DFT results

HSE12 predicts that ScSb2O4Cl [P4/mmm] (on the lattice of LuSb2O4Cl) has a calculated smallest direct gap of 2.724 eV.
vdW-DF3-opt2 gives Rb$_{2}$LaReN$_{4}$ [I-4] (pressurized to 0.5 GPa) a calculated smallest direct gap of 1.903 eV.